Simulation summary

With PBEsol + dilute-defect thermodynamics with r²SCAN vibrations, we obtain for antisite Ta on the Al sublattice in tantalum trialuminide in I4/mmm, #139 (site of multiplicity 4 and symmetry -4m2, D022 structure) (remark: not checked against measurements) a lg c_d at thermal equilibrium, 400 °C, stoichiometric material, c_d per lattice site of -12.1, a log10 of the equilibrium defect concentration per lattice site at 400 °C with 0.2 at.% excess Al of -20.9 and a log10 of the equilibrium defect concentration per lattice site at 400 °C with 0.2 at.% excess Ta of -5.5.
Calculations on the C-C pair (C off-centre on a vacant Ni site) in NiAl in Pm-3m (CsCl type structure, 108-site supercell, 3.43 Å apart, on lattice sites 2.86 Å apart, sharing no host neighbours, each C beside 1 Ni and 4 Al) with r²SCAN (remark: not checked against measurements; the lone C has another site of nearly the same energy; may include binding to the vacancy beside C) yield a binding energy of the complex (positive if association is favoured) of 0.412 eV.